{"compound": "rhombohedral TlErSe2", "space_group": "R-3m, no. 166", "method": "SevenNet-l3i5 (machine-learned potential)", "formation energy [eV per atom]": -1.4}
{"compound": "AlSc2Zr", "space_group": "P4/mmm", "method": "SOGGA", "formation energy [eV per atom]": -0.2}
{"compound": "trigonal Hg4Zn2Se5Te", "space_group": "P3m1, no. 156", "method": "DFT-r2SCAN", "formation energy [eV per atom]": -0.4}
{"compound": "monoclinic Zn4Au4AgMgBa2", "space_group": "C2/m, no. 12", "method": "vdW-DF2", "remark": "doubtful: it includes the strain energy of another functional's geometry", "formation energy [eV per atom]": -0.5}